Simulation summary

[DFT-r2SCAN] Ca2VO3(AsO4) in Cm: number of electrons in occupied 3d states per V atom = 2.9, mean energy of the filled vanadium 3d states measured from the valence band edge = -2.83 eV, number of electrons in occupied 4s states per As atom = 0.5, mean energy of the filled arsenic 4s states measured from the valence band edge = -7.99 eV, number of electrons in occupied 4p states per As atom = 1.1, mean energy of the filled arsenic 4p states measured from the valence band edge = -4.29 eV